DFT results

Interstitial Ta in alpha-Al2O3 [R-3c] (net spin 1 μB at charge +4 and 0 μB at charge +3) was studied in HISS (remark: the same atoms are lower as another defect; a lower electronic state was found; an unsure charge correction; one vibration describes it poorly; such barriers missed their lab check, and real ones can be far lower), where its Marcus capture barrier (electron capture at charge +4) equals 1.10 eV and its Marcus capture barrier (hole capture at charge +3) equals 0.63 eV. Within r2SCAN meta-GGA, the Cl_{C}-C_{Si} complex in 4H-silicon carbide (hexagonal (h) C site and quasicubic (k) Si site, spin moment 0 μB (q = +3) and 1 μB (q = +2), metastable at q = +2) (remark: such barriers missed their lab check, and real ones can be far lower) is found to have a Marcus capture barrier (electron capture at charge +3) of 2.01 eV, a classical capture barrier from the configuration-coordinate curves (hole capture at charge +2) of 0.02 eV and a Marcus capture barrier (hole capture at charge +2) of 0.02 eV.